Calculated properties

La3Au4Ga4 (space group Immm) | r2SCAN | interband imaginary permittivity ε″ at 0.5 eV 66 | interband imaginary permittivity ε″ at 0.75 eV 44 | interband imaginary permittivity ε″ at 1 eV 36 | interband imaginary permittivity ε″ at 1.25 eV 25 | interband imaginary permittivity ε″ at 1.5 eV 19 | interband imaginary permittivity ε″ at 2 eV 13